| Compound | System | Method | Remark | Result |
|---|---|---|---|---|
| hydroxylated α-cristobalite SiO2(101) (single silanols, 4.9 OH/nm²) | reaction O-H* + SnBr4 → O-SnBr3* + HBr (first ligand exchange), lateral cell size 1.63 nm² | HSE06-D3(BJ)//r2SCAN+rVV10 with a ωB97M-V cluster correction | not checked against measurements | adsorption energy E_ads of the reactant (negative = exothermic) -0.73 eV; reaction energy from separated reactants to separated products 0.31 eV; energy of reaction with all products still adsorbed, relative to the isolated reactants -0.17 eV; energy of desorption of the volatile reaction product 0.48 eV |
| adsorbate-free GaN(10-10) with one Si incorporated in the top layer at the closest like site not bonded to the reaction center | reaction NH3(g) → NH2* + H* (dissociative adsorption; NH2 goes to the Ga atom and H to the N atom) at two bonded surface atoms (bare Ga and bare N), lateral cell area of 1.32 nm² | r2SCAN+rVV10 | not checked against measurements; the adsorbed state is at another site | E_ads before reaction (negative = bound) -1.97 eV |
| bare Cu(110) | reaction SiH2Cl2 → SiH2Cl* + Cl* (dissociative adsorption), 1.08 nm² cell | r2SCAN+rVV10 | not checked against measurements | E_ads before reaction (negative = bound) -1.37 eV; E(product, best site found) − E(separated reactants) -2.17 eV |
| hydroxylated hexagonal La2O3(0001), with 10.0 OH per nm² | reaction O-Zr(C5H5)(NMe2)2* + H2O → O-Zr(C5H5)(NMe2)(OH)* + HNMe2 (co-reactant's ligand exchange; following O-H* + ZrCp(NMe2)3 → O-Zr(C5H5)(NMe2)2* + HNMe2; the grafted Zr is bonded to one O and one OH of the surface), 1.20 nm² cell | rev-vdW-DF2//r2SCAN+rVV10 | not checked against measurements | E_ads before reaction (negative = bound) -0.78 eV; reaction energy from separated reactants to separated products -0.90 eV; E(adsorbed products) − E(separated reactants), before desorption -0.93 eV; desorption energy of the volatile product 0.04 eV |
| Ge(110) surface with each topmost Ge atom bonded to one H atom | etch step (*Ge)(*GeH)2Ge• + C2F6(g) → (*Ge)(*GeH)2GeF + CF3(CF2)(g) (the dangling bond taking F from C2F6), 1.36 nm² slab model | RPBE//r2SCAN+rVV10 | not checked against measurements | adsorption energy E_ads before reaction (negative = exothermic) 0.10 eV; reaction energy from separated reactants to separated products 0.44 eV; reaction energy ΔE_r (free reactants to adsorbed products, desorption excluded) 0.53 eV; E_des of the gaseous product -0.10 eV |
| CoCl2(10-14) with a single CoCl2 unit added | ligand transfer Cl* + Hhfac → hfac* + HCl, which hands hfac to the added Co atom (originally bonded to 4 Cl), A = 1.49 nm² per surface cell | HSE06-D3(BJ)//r2SCAN+rVV10 | not checked against measurements | E_ads before reaction (negative = bound) -0.94 eV; reaction energy from the separated reactants to the separated products -0.46 eV; energy of the adsorbed products relative to the separated reactants, before desorption -0.75 eV; energy to desorb the gaseous product 0.28 eV |
| AlN(10-10) surface with one OH on every surface Al atom and one H on every surface N atom | etch step *Al + *NH2 + HF(g) → *Al-F + NH3(g) (HF turning NH2 into NH3; once the site has reacted with 1 HF), 0.93 nm² slab model | HSE06-D3(BJ)//r2SCAN+rVV10 | not checked against measurements; the surface is metastable, as it has a lower form | adsorption energy E_ads before reaction (negative = exothermic) -0.68 eV; reaction energy from separated reactants to separated products -1.07 eV; rxn energy (sep. reactants → sep. products, best site found) -1.07 eV |
| MgF2(110) | ligand transfer F* + HCOOH → HCOO* + HF, which hands HCOO to a top Mg atom (originally bonded to 5 F), 1.58 nm² cell | RPBE//r2SCAN+rVV10 | not checked against measurements | E_ads before reaction (negative = bound) -0.88 eV; reaction energy from the separated reactants to the separated products 0.10 eV; energy of the adsorbed products relative to the separated reactants, before desorption -0.63 eV; energy to desorb the gaseous product 0.73 eV |
| fluorine-terminated rutile SnO2(110) at 9.3 F nm⁻² | ligand transfer F* + Sn(acac)2 → acac* + SnF(acac), which hands acac to a top Sn atom (originally bonded to 5 O and 1 F), A = 1.29 nm² per surface cell | RPBE//r2SCAN+rVV10 | not checked against measurements; a structure isn't fully relaxed; its electronic state is in doubt; sensitive to the slab's thickness | E_ads before reaction (negative = bound) -2.43 eV |
| bare anatase TiO2(001) surface | etch step CH3F(g) → CH3 (on 1 O) + F (on 1 Ti), with the surface's Ti-O parted (CH3F breaking its C-F bond), A = 1.28 nm² per surface cell | rev-vdW-DF2//r2SCAN+rVV10 | not checked against measurements; the surface is metastable, as it has a lower form | E_ads before reaction (negative = bound) -0.55 eV; E(product) − E(separated reactants) -2.34 eV |
| α-AlF3(01-12) at its sixfold-coordinated site | ligand transfer F* + B(CH3)3 → CH3* + BF(CH3)2, which hands CH3 to a top Al atom (originally bonded to 6 F), A = 1.92 nm² per surface cell | HSE06-D3(BJ)//r2SCAN+rVV10 | not checked against measurements | E_ads before reaction (negative = bound) -0.63 eV; reaction energy from the separated reactants to the separated products 0.45 eV; energy of the adsorbed products relative to the separated reactants, before desorption -0.71 eV; energy to desorb the gaseous product 1.16 eV |
| β-Si3N4(0001) bearing 6.0 NH2 groups and 6.0 NH groups per nm² | reaction N-H* + HfCl4 → N-HfCl3* + HCl (first ligand exchange), lateral cell area of 1.50 nm² | HSE06-D3(BJ)//r2SCAN+rVV10 | not checked against measurements | E_ads before reaction (negative = bound) -1.53 eV |
| H-covered Si(100)-(2×1) at 1 ML (one H per dimer atom) | reaction Si-H* + NiCp2 → Si-Ni(C5H5)* + CpH (ligand exchange on a hydrogen-ended surface), lateral cell area of 1.18 nm² | RPBE//r2SCAN+rVV10 | not checked against measurements | E_ads before reaction (negative = bound) 0.36 eV; reaction energy from separated reactants to separated products 0.21 eV; E(adsorbed products) − E(separated reactants), before desorption 1.04 eV |
| hydroxylated monoclinic HfO2(-111), with 2.3 terminal OH and 2.3 bridging OH per nm² | reaction O-TiCl3* + H2O → O-TiCl2(OH)* + HCl (co-reactant's ligand exchange; following O-H* + TiCl4 → O-TiCl3* + HCl; the grafted Ti is bonded to two O of the surface), 1.31 nm² cell | HSE06-D3(BJ)//r2SCAN+rVV10 | not checked against measurements | adsorption energy E_ads of the reactant (negative = exothermic) -1.42 eV; reaction energy from separated reactants to separated products 0.36 eV; E_rxn at the preferred site among those considered (non-interacting reactants to non-interacting products) -0.20 eV |
| fluorinated m-ZrO2(-111) with 18.0 F/nm² | ligand transfer F* + AlCl(CH3)2 → Cl* + AlF(CH3)2, which hands Cl to a top Zr atom (originally bonded to 5 F and 3 O; already with 1 Cl in place of as many F), A = 1.33 nm² per surface cell | ωB97M-V//r2SCAN+rVV10 | not checked against measurements; the starting surface has a lower form; the surface is metastable, as it has a lower form | E_ads before reaction (negative = bound) -1.50 eV; energy of the adsorbed products relative to the separated reactants, before desorption -0.96 eV |
| fluorinated wurtzite ZnO(10-10), with 11.9 F per nm² | ligand transfer F* + TaCl5 → Cl* + TaFCl4, which hands Cl to a top Zn atom (originally bonded to 4 F and 1 O), 1.34 nm² cell | RPBE//r2SCAN+rVV10 | not checked against measurements; the surface is metastable, as it has a lower form | E_ads before reaction (negative = bound) 0.04 eV; reaction energy from the separated reactants to the separated products -0.72 eV; energy of the adsorbed products relative to the separated reactants, before desorption -0.17 eV; energy to desorb the gaseous product -0.55 eV |